Computed values

Within rev-vdW-DF2, a single Mg_Al defect 2.9 Å beneath the Al-terminated NiAl(100) surface is found to have a height of Mg above the clean surface's top atoms of -2.83 Å, a displacement of Mg from the lattice site of 0.03 Å, a distance from Mg to the nearest Ni of 2.57 Å, a distance from Mg to the nearest Al of 2.81 Å, a Bader charge of Mg of 1.51 e and a largest displacement of a host atom of 0.13 Å.